ordered Sn0.5GeSi1.5N4 [C2, #5] / SevenNet-l3i5 (machine-learned potential) / Debye temperature from elastic constants 658.1 K